Computed values

Within DFT (PBEsol), P42/nmc tetragonal ZrO2, Sr on 3.12% of cation sites, compensating O vacancies on 1.56% of O sites (lattice-matched to the polar phase's (001) plane under -1% biaxial strain, own minimum-energy orientation, cation disorder from a single Zr31SrO63 SQS) (remark: not checked against measurements) is found to have an ε∞ (mean) of 5.50.
Within rev-vdW-DF2, the reaction Rh(CH3C(O)CHC(CH2)O)* → Rh* + CH3C(O)CHC(CH2)O* on Rh(211) (remark: this method missed its lab check; the barrier may be far too high, as the path may not begin at the reactant's lowest pose) is found to have a forward activation barrier from the adsorbed reactant of 1.07 eV.